Compound; Space group; Functional; Remark; Result
Mg4In3Ga3; I-43d; r²SCAN; -; "reflectance (450 nm) 82 %; reflectance (550 nm) 82 %; reflectance (633 nm) 82 %; reflectance (650 nm) 82 %"
Na4Y3NpS8; R-3m; r2SCAN shifted to the HSE06 gap; -; "refractive index at 589 nm (across c) 2.66; refractive index at 589 nm (along c) 2.20"
KNa2ScI6; R3; r2SCAN+rVV10; -; energy of formation -1.46 eV/atom
Y2Ag2Al3; C2/m; r²SCAN; metallic, and in good metals electrons carry most of the heat; "bulk over shear modulus 1.69; longitudinal sound speed 5.28 km/s; transverse sound speed 3.03 km/s; mean sound speed 3.37 km/s; Debye temperature 366 K; minimum lattice thermal conductivity 0.84 W/(m K)"
CaZrSb2; R3m; r2SCAN+rVV10; -; "wavelength (dip in reflectance) 630 nm; reflectance (dip in reflectance) 32 %"
Ag2PbMnF8; P2/m; r2SCAN+U; -; "field gradient Vzz (Ag) 9.90 ×10²¹ V/m²; field gradient's asymmetry (Ag) 0.00; field gradient Vzz (Pb) -20.4 ×10²¹ V/m²; field gradient's asymmetry (Pb) 0.41; field gradient Vzz (Mn) -2.66 ×10²¹ V/m²; field gradient's asymmetry (Mn) 0.58"
RbBaCrF6; Imma; r2SCAN+U shifted to the HSE06 gap; -; "onset of direct absorption at 1 per μm 5.17 eV; theoretical onset above band gap 0.49 eV; onset of direct absorption at 10 per μm 8.56 eV; direct absorption at 589 nm 0.00 per μm; efficiency of an ideal solar cell 0.5 μm thick by direct absorption 0.0 %"
LiCaGaP2; C2/m; r²SCAN; -; "hole mass (along b) 0.19 m_e; hole mass (at 11° from the normal to the ab plane) 0.66 m_e; hole mass (at 11° from a) 6.6 m_e"
ZrSnS3; P21/m; r2SCAN+rVV10; -; "electron mass (along b) 0.45 m_e; electron mass (along c) 1.4 m_e; electron mass (normal to the bc plane) 3.2 m_e"
BaCu4Si2; Cmmm; r²SCAN; -; volume 17.9 Å³/atom
Ti3Nb2Mo2; C2/m; r²SCAN; -; bulk modulus 162 GPa
K3AcSb2O6; P-3m1; r²SCAN; -; energy of formation -2.12 eV/atom
RbAm(NH2)3; C2/c; HSE06; -; theoretical band gap 0.00 eV
SrCuAuSi2; I-4m2; r²SCAN; -; states at the Fermi level 0.30 per eV per atom
K4Cu2SbAs; Amm2; r2SCAN + SOC; -; "valence spin splitting 0.00 meV; conduction spin splitting 0.00 meV; conduction spin splitting coefficient α 0.14 eV Å"
Ti2Pt2SnGe; Pm; r²SCAN; -; "mean Bader basin volume (Ti) 10.7 Å³; mean Bader basin volume (Pt) 25.6 Å³; mean Bader basin volume (Sn) 21.1 Å³; mean Bader basin volume (Ge) 18.2 Å³"